Compound	Symmetry	Functional	net spin moment [μB per atom]
Bi2Cr2O7	Fd-3m	PBE+U	0.71
Al3Mn6ZrAs3	P-6m2, #187	DFT-PBE	0.87